{"compound": "pair of bare Ru(0001) and, as its reference, amorphous TiO2 with 4.1 OH/nm²", "system": "initial uptake of (ethylcyclopentadienyl)(pyrrolyl)ruthenium with no inhibitor, gas-phase precursor at a pressure of 10 Pa", "method": "transition-state theory on rev-vdW-DF2//r2SCAN+rVV10 (no better than guessing on published processes)", "remark": "this method missed its lab check on sticking probabilities; first steps on ideal surfaces, not a film's selectivity; one patch of a glass that a learned potential made; the limits are for a further step that takes 1 s or no time; this approach missed its lab check on selectivity; uptake on Ru(0001) may be too high", "upper limit of log10 of the uptake rate on Ru(0001) over that on TiO2 at 250 °C": 1.0}